Calculated properties

MgZnO2 in Cmmm
functional: hybrid DFT (HSE06)
calculated VBM–CBM gap: 3.77 eV
experiment: Mg0.5Zn0.5O (alloy): band gap = 4.5 eV (film, metastable solid solution)

Cu<sub>2</sub>NiSnO<sub>4</sub> in P2/m
functional: hybrid DFT (HSE06)
calculated VBM–CBM gap: 2.01 eV